Computed values

r2SCAN meta-GGA gives zinc-blende CoN a d_NN(Co–N) of 1.84 angstrom.